Simulation summary

| formula | space group | case | functional | remark | result |
|---|---|---|---|---|---|
| diamond cubic Si | - | substitutional Sb dopant complexed with interstitial Cl (Sb_{Si}–Cl_{i}), net spin 0 μB at charge +2 and 1 μB at charge +1 | HSE06 | one charge is never the lowest (negative U); the pair isn't bound at some charges | configuration-coordinate difference ΔQ between the q = +2 and q = +1 equilibrium geometries 2.26 amu^½ Å; maximum atomic displacement between charge states +2 and +1 0.34 Å |
| alpha-Al2O3 | R-3c | interstitial Mo (Mo_{i}), in the growth that favours it most, with chemical potentials relative to the elements of 0 eV for Mo | r2SCAN with HSE06 band edges | a lower state may be missing; an unsure finite-size correction; not checked against measurements | formation energy in the +6 charge state with the Fermi level at the valence band maximum -8.44 eV; formation energy in the +2 charge state with the Fermi level at the valence band maximum 0.63 eV |
| F-covered Mo(100) at a coverage of 7.6 F atoms/nm², starting from the clean surface | - | removal of one surface atom as MoF4(g), 0.79 nm² cell | r2SCAN+rVV10 | not checked against measurements; an upper bound; r2SCAN+rVV10's magnetism here may be an artefact | energy of removal at the most favourable site found, using surface ligands where any are needed 7.53 eV |
| free-standing (100) film of 4 cation layers cut from body-centred tetragonal (P42/mnm) GaN | - | indexed on a 5.5 × 5.5 × 3.2 Å cell, bare | HSE06 on r2SCAN+rVV10 geometries | not checked against measurements; the k-mesh can miss a band edge | E_ea relative to the bulk conduction-band edge (mean of both sides) 3.14 eV |